Calculated properties

amorphous InGaZnO4 of low density (5.24 g/cm³), In atom (with a share of the trapped electrons; neighbours O at 2.05, 2.10, 2.15 and 2.22 Å; nearest metal In at 2.81 Å; 5.82 Å from the defect) at an O vacancy holding one H (charge -1; as H on metal; the missing O was bonded to 2 Ga and 1 Zn; nearest metals Ga at 1.8 Å, Zn at 2.0 Å, Ga at 2.8 Å, Zn at 3.1 Å and Zn at 3.6 Å) by LAK on r²SCAN geometries (remark: such values missed their lab check, which had only other elements; a learned potential made the glass; it may ionize in a larger cell; metals trap two of the electrons, and in HSE06 such forms are almost never as stable as charge +1; the sign means little, as η is near 1) → ¹¹⁵In C_Q -188 MHz, EFG tensor asymmetry 0.94
a-InZnO (In:Zn = 1:3), In atom (bonded to 5 O; to 6 O without the defect; 2.42 Å from the defect) at an O vacancy holding one H (charge +1; as H on metal; the missing O was bonded to 1 In and 3 Zn; nearest metals Zn at 2.0 Å, Zn at 2.0 Å, In at 2.4 Å, Zn at 2.4 Å and Zn at 3.2 Å) by LAK on r²SCAN geometries (remark: such values missed their lab check, which had only other elements; a learned potential made the glass) → ¹¹⁵In C_Q 306 MHz
amorphous InGaZnO_x (In/Ga/Zn molar ratio 3/1/2), In atom (bonded to 5 O; 3.55 Å from the defect) at an O vacancy holding one H (charge +1; as H on metal; the missing O was bonded to 2 In and 2 Zn; nearest metals Zn at 1.9 Å, In at 2.1 Å, In at 2.9 Å, Zn at 3.1 Å and Ga at 3.1 Å) by HSE06 on r²SCAN geometries (remark: such values missed their lab check, which had only other elements; a learned potential made the glass) → ¹¹⁵In C_Q 188 MHz
amorphous InGaZnO_x (In/Ga/Zn molar ratio 3/1/1), In atom (with a share of the trapped electrons; neighbours O at 2.13, 2.14, 2.18 and 2.22 Å; nearest metal In at 3.24 Å; 1.91 Å from the defect) at an O vacancy (charge 0; the missing O was bonded to 3 In; nearest metals In at 1.9 Å, In at 1.9 Å, In at 2.0 Å, Ga at 3.5 Å and In at 3.8 Å) by HSE06 on r²SCAN geometries (remark: such values missed their lab check, which had only other elements; a learned potential made the glass) → ¹¹⁵In C_Q 176 MHz, EFG tensor asymmetry 0.56
amorphous InGaZnO_x (In/Ga/Zn molar ratio 2/1/2), In atom (bonded to 5 O; 3.70 Å from the defect) at an O vacancy holding one H (charge +1; as H on metal; the missing O was bonded to 1 In, 1 Ga and 1 Zn; nearest metals Ga at 1.8 Å, Zn at 1.9 Å, In at 2.2 Å, In at 3.5 Å and Ga at 3.5 Å) by LAK on r²SCAN geometries (remark: such values missed their lab check, which had only other elements; a learned potential made the glass) → ¹¹⁵In C_Q -235 MHz
In2O3 (amorphous), In atom (bonded to 5 O at 2.11 to 2.17 Å), no defects, quench #4 by HSE06 on r²SCAN geometries (remark: such values missed their lab check, which had only other elements; a learned potential made the glass) → ¹¹⁵In C_Q 293 MHz
amorphous InGaZnO_x (In/Ga/Zn molar ratio 2/1/1), In atom (bonded to 5 O and 1 H; to 6 O without the defect; 2.15 Å from the defect) at an O vacancy holding two H (charge +2; as one H on metal and a hydroxyl; the missing O was bonded to 1 In, 1 Ga and 1 Zn; nearest metals Ga at 1.8 Å, Zn at 2.1 Å, In at 2.1 Å, Ga at 3.0 Å and Zn at 3.6 Å) by LAK on r²SCAN geometries (remark: such values missed their lab check, which had only other elements; a learned potential made the glass; includes a lasting rearrangement of the glass) → ¹¹⁵In C_Q -254 MHz
amorphous InGaZnO_x (In/Ga/Zn molar ratio 10/1/1), In atom (bonded to 5 O at 2.05 to 2.15 Å), no defects, quench #4 by r²SCAN with semicore states (remark: such values missed their lab check, which had only other elements; a learned potential made the glass) → ¹¹⁵In C_Q 211 MHz
a-InGaO (In:Ga = 3:1), In atom (bonded to 5 O; to 6 O without the defect; 3.69 Å from the defect) at an O vacancy (charge 0; the missing O was bonded to 2 In and 1 Ga; nearest metals Ga at 1.6 Å, In at 2.2 Å, In at 2.6 Å, Ga at 3.0 Å and In at 3.6 Å) by r²SCAN (remark: such values missed their lab check, which had only other elements; a learned potential made the glass) → ¹¹⁵In C_Q 292 MHz, EFG tensor asymmetry 0.89
amorphous InGaZnO_x (In/Ga/Zn molar ratio 1/3/6), In atom (bonded to 5 O; to 6 O without the defect; 2.59 Å from the defect) at an O vacancy (charge 0; the missing O was bonded to 2 In, 1 Ga and 1 Zn; nearest metals Zn at 1.8 Å, In at 1.8 Å, Ga at 2.3 Å, In at 2.6 Å and Zn at 3.3 Å) by r²SCAN (remark: such values missed their lab check, which had only other elements; a learned potential made the glass; it may ionize in a larger cell) → ¹¹⁵In C_Q 246 MHz, EFG tensor asymmetry 0.83
amorphous InGaZnO_x (In/Ga/Zn molar ratio 4/2/3), In atom (bonded to 5 O; 3.58 Å from the defect) at interstitial H (charge +1; as a hydroxyl; nearest metals Zn at 2.4 Å, Zn at 2.5 Å, Zn at 2.6 Å, In at 2.8 Å and In at 3.6 Å) by r²SCAN (remark: such values missed their lab check, which had only other elements; a learned potential made the glass; includes a lasting rearrangement of the glass; the sign means little, as η is near 1) → ¹¹⁵In C_Q 140 MHz, EFG tensor asymmetry 0.90
amorphous InGaZnO_x (In/Ga/Zn molar ratio 4/1/1), In atom (bonded to 6 O at 2.06 to 2.48 Å), no defects, quench #1 by HSE06 on r²SCAN geometries (remark: such values missed their lab check, which had only other elements; a learned potential made the glass) → ¹¹⁵In C_Q 321 MHz
a-InZnO (In:Zn = 1:2), In atom (bonded to 5 O at 2.06 to 2.19 Å), no defects, quench #2 by LAK on r²SCAN geometries (remark: such values missed their lab check, which had only other elements; a learned potential made the glass) → ¹¹⁵In C_Q 133 MHz
amorphous InGaZnO_x (In/Ga/Zn molar ratio 5/1/3), In atom (bonded to 5 O; 3.93 Å from the defect) at an O vacancy holding two H (charge 0; as two H on metals; the missing O was bonded to 3 In and 1 Zn; nearest metals In at 1.9 Å, In at 2.5 Å, In at 2.5 Å, Zn at 2.6 Å and In at 3.6 Å) by LAK on r²SCAN geometries (remark: such values missed their lab check, which had only other elements; a learned potential made the glass) → ¹¹⁵In C_Q 157 MHz
amorphous InGaZnO_x (In/Ga/Zn molar ratio 3/2/1), In atom (neighbours O at 2.06, 2.08, 2.12, 2.54 and 2.54 Å; H at 1.74 Å; nearest metal Zn at 3.03 Å; 1.74 Å from the defect) at interstitial H (charge -1; as H on metal; nearest metals In at 1.7 Å, In at 2.0 Å, Ga at 2.6 Å, Ga at 2.7 Å and Ga at 3.5 Å) by r²SCAN (remark: such values missed their lab check, which had only other elements; a learned potential made the glass; usually not the lowest form at this charge) → ¹¹⁵In C_Q -264 MHz, EFG tensor asymmetry 0.78
amorphous InGaZnO_x (In/Ga/Zn molar ratio 5/1/6), In atom (bonded to 6 O at 2.09 to 2.60 Å), no defects, quench #1 by HSE06 on r²SCAN geometries (remark: such values missed their lab check, which had only other elements; a learned potential made the glass) → ¹¹⁵In C_Q 233 MHz